{"compound": "SiOC(CH3)(CHC(CH3)(O))/Rh(211)", "method": "rev-vdW-DF2", "d_min(C–Rh), adsorbate C to surface Rh [angstrom]": 2.14, "d_min(O–Rh), adsorbate O to surface Rh [angstrom]": 2.04, "d_min(Si–Rh), adsorbate Si to surface Rh [angstrom]": 2.35, "maximum C-C bond length within the adsorbate [angstrom]": 1.52, "longest C–O bond in the adsorbed species [angstrom]": 1.43, "O–Si bond length in the adsorbate [angstrom]": 1.68}